- Hf4ZrSe10, two-dimensional (2D) nanosheet, in-plane εxx = εyy = +1.5%: r2SCAN E_vac − E_CBM 4.92 eV
- ScAlCl6, two-dimensional (2D) nanosheet, in-plane εxx = εyy = +0.75%: HSE06 E_vac − E_CBM 3.66 eV